First-principles data

According to PBEsol (partly with r2SCAN force constants) + T-matrix and Boltzmann transport, manganese replacing indium (Mn_In) in zinc-blende indium(III) phosphide [F-43m] (-1 charge state with 5 unpaired e⁻, excluding scattering by free carriers) (remark: the same calculation in r2SCAN missed its lab check on dopants that give free carriers; the defect's scattering is probably a little low; leaves out scattering by the defect's spin or reorientation; the change in the bonds probably reaches beyond the atoms calculated) has a threshold defect concentration (lowering the lattice thermal conductivity at 300 K by 10%) of 9.6e+18 cm⁻³ and a threshold defect concentration (lowering the lattice thermal conductivity at 300 K by 50%) of 1.5e+20 cm⁻³. According to PBEsol (partly with r2SCAN force constants) + T-matrix and Boltzmann transport, yttrium replacing gallium (Y_Ga) in alpha-gallia (charge state 0, orientational average) (remark: the same calculation in r2SCAN missed its lab check) has a threshold defect concentration (lowering the lattice thermal conductivity at 300 K by 10%) of 7.9e+19 cm⁻³.